Calculated properties

Hf3Pb2CN (P21/m, no. 11), (0 0 1) surface; DFT (r2SCAN); γ_surf: 0.1 J/m²
nordenskiöldine (CaSn(BO3)2); DFT (r2SCAN); density ρ: 4.17 g cm⁻³; cohesion energy: 6.11 eV per atom; vs lab value: density = 4.2 g/cm³ (nordenskiöldine, dolomite type, natural mineral)
Li2PtAl2 (I4/mmm, no. 139), (0 0 1) surface; DFT (r2SCAN); workfunction: 2.8 eV
Co3B (I-4); DFT (r2SCAN); density ρ: 8.49 g cm⁻³; energy relative to competing phases: 38 meV/atom; cohesion energy: 5.20 eV per atom; electronic DOS g(E_F): 0.72 per eV per atom; vs lab value: Co3B (Pnma): density = 8.131 g/cm³ (X-ray)